{"compound": "Zr12Zn3In", "space_group": "P4/mmm", "method": "DFT-r2SCAN", "bulk modulus K [GPa]": 98}
{"compound": "Rb2Mg3SiAs4", "space_group": "C222, #21", "method": "r2SCAN+rVV10 shifted to the HSE06 gap", "calculated blueshift of the absorption onset from the bandgap [eV]": 0.38, "direct-transition absorption onset at α = 10 × 10⁴ cm⁻¹ [eV]": 2.33, "α_direct at λ = 589 nm [per μm]": 1.2, "maximum theoretical PV efficiency for a 0.5-micrometer-thick absorber (direct absorption only) [%]": 16.9}
{"compound": "TiPd2Pt", "space_group": "Amm2, #38", "method": "DFT-r2SCAN", "Ti 3d partial density of states at the Fermi level per eV per Ti atom": 0.37, "Pd 4d partial density of states at the Fermi level per eV per Pd atom": 0.15, "Pt 5d partial density of states at the Fermi level per eV per Pt atom": 0.12}
{"compound": "Y4GaSe3", "space_group": "Pm-3m", "method": "DFT-r2SCAN", "ħω_p [eV]": 3.29, "rms Fermi velocity ⟨v_F²⟩^(1/2) [×10⁵ m/s]": 5.77, "ρλ [×10⁻¹⁶ Ω m²]": 29.9}
{"compound": "La3SiN4F", "space_group": "Pnma, #62", "method": "DFT-r2SCAN", "r2SCAN band gap without spin-orbit coupling [eV]": 2.37}
{"compound": "Ba2IrPdGe", "space_group": "P4/nmm, #129", "method": "DFT-r2SCAN", "Ba 5d partial density of states at the Fermi level per eV per Ba atom": 0.44, "Ir 5d partial density of states at the Fermi level per eV per Ir atom": 0.19, "Pd 4d partial density of states at the Fermi level per eV per Pd atom": 0.030, "Ge 4s partial density of states at the Fermi level per eV per Ge atom": 0.016, "Ge 4p partial density of states at the Fermi level per eV per Ge atom": 0.15}
{"compound": "CaNiCu2Ga4", "space_group": "R-3m, #166", "method": "DFT-r2SCAN", "product of resistivity and electron mean free path along the least favourable axis [×10⁻¹⁶ Ω m²]": 119}
{"compound": "Hf2IrAl3", "space_group": "R-3m", "method": "DFT-r2SCAN", "atomic volume [Å³ per atom]": 17}
{"compound": "FeRuSb4", "space_group": "P2/m, #10", "method": "DFT-r2SCAN", "calculated band-gap energy (incl. SOC) [eV]": 0.00}
{"compound": "Cs2AgSnCl6", "space_group": "I4/mmm", "method": "r2SCAN+rVV10", "real dielectric function ε1(633 nm)": 4.6, "ε2 at 633 nm": 0.96}
{"compound": "Sc4GePTe2", "space_group": "P2/m, #10", "method": "DFT-r2SCAN", "zz component of the Ge electric-field-gradient tensor in its principal axis system [×10²¹ V/m²]": 0.67, "Ge quadrupolar asymmetry parameter ηQ": 0.24, "absolute value of eQV_zz/h at the germanium nucleus [MHz]": 3.17, "highest ν_NQR(Ge) [MHz]": 0.525, "zz component of the P electric-field-gradient tensor in its principal axis system [×10²¹ V/m²]": -0.20, "P quadrupolar asymmetry parameter ηQ": 0.07}
{"compound": "CsH3Se2O8", "space_group": "P2_1/c, #14", "method": "DFT-r2SCAN", "formation energy [eV/atom]": -1.0}
{"compound": "Ba6AgP2", "space_group": "P-31m, #162", "method": "r2SCAN+rVV10", "atomic volume [Å³ per atom]": 48}
{"compound": "Mg5Pd6Pt", "space_group": "Immm, #71", "method": "DFT-r2SCAN", "remark": "metallic, and in good metals electrons carry most of the heat", "Pugh's ratio B/G": 2.60, "longitudinal elastic wave velocity (vl) [km s⁻¹]": 4.63, "speed of sound (transverse waves) [km s⁻¹]": 2.34, "mean sound speed [km s⁻¹]": 2.62, "T_Debye [K]": 313, "minimum lattice thermal conductivity κ_min [W m⁻¹ K⁻¹]": 0.83}
{"compound": "Pd3SnO6", "space_group": "Cmmm, #65", "method": "DFT-r2SCAN", "N(EF) with SOC [per eV per atom]": 0.34}
{"compound": "MgZrTi2", "space_group": "P4mm", "method": "DFT-r2SCAN", "D(EF) [per eV per atom]": 0.74}